PW91 run on PbSe, 2D form finished: computed smallest valence-to-conduction band gap at the same k-point = 1.264 eV
DFT (PBEsol) run on half-Heusler ScPdSb in F-43m, +2.25% biaxial strain in the (110) plane, other dimensions held finished: lowest optical phonon frequency at Γ (imaginary shown as negative) = 156.2 cm^-1
DFT (PBE) run on ErZrFe2Zn in P42/mnm finished: volume = 17.6 Å³/atom
DFT (PBE) run on monoclinic GeSi2O6 in C2, monoclinic, +1.5% biaxial strain in the (010) plane (remark: doubtful) finished: maximum distance from O to its first-shell neighbors = 1.771 Å
hybrid DFT (HSE06) run on orthorhombic Ta2SnMgO8 in Amm2, orthorhombic, on the lattice of MgSnV2O8 finished: computed band gap = 3.10 eV
PET-OMat-S (machine-learned potential) run on tetragonal ZrNb2CN2 in I4/mmm, tetragonal finished: volume = 11.6 Å³/atom
rigid-ion Morse (force field) run on tetragonal ordered Ge0.5Si0.5O2 in P-421m, tetragonal finished: volume = 8.9 Å³/atom
SCAN run on monoclinic ordered Al0.5Sc0.25In0.25N in P2/m, monoclinic, +0.8% uniaxial strain along [001] (remark: doubtful) finished: reciprocal of the direction-averaged inverse hole effective mass = 0.571 m_e
PET-MAD-S 1.6 (machine-learned potential) run on tetragonal ordered Sn0.5Ge2.5N4 in I-4, tetragonal finished: K_0 = 187 GPa
rev-vdW-DF2 run on trigonal Ge2Sb2Te5 finished: computed smallest valence-to-conduction band gap at the same k-point = 0.285 eV; vs measured: optical gap 0.5 eV (hexagonal)
MACE-MPA-0 (machine-learned potential) run on ZnCu2P2 in I4/mmm finished: E_form = 0.09 eV per atom
DFT (PBE) run on tetragonal RuW7 in P-4m2, tetragonal finished: volume = 16.0 Å³/atom
DFT (r2SCAN) run on monoclinic Ta3HfC4 in C2/m, monoclinic, -1% biaxial strain in the (100) plane finished: near-Fermi-level density of states (DOS, window half-width ≈ 0.2 eV) = 0.267 states/eV per atom, strain energy per atom = 4.769 meV atom⁻¹, average in-plane normal stress (+ tensile, − compressive) = -6.749 GPa
DFT (PBEsol) run on orthorhombic ordered Hf0.5Zr0.5VO4 in C222, orthorhombic finished: total magnetic moment per atom = 0.16 μB per atom
DFT (r2SCAN) run on Mn4Co4CN in P4/mmm finished: total density of states (TDOS) at E_F = 0.716 states/eV per atom, spin polarisation of the electronic states near the Fermi level = 13.39 %, maximum local spin moment = 2.665 μB
MACE-MPA-0 (machine-learned potential) run on monoclinic BiLiO3 in C2/m, monoclinic (remark: without LO-TO splitting) finished: ω_max(Γ) = 572 cm^-1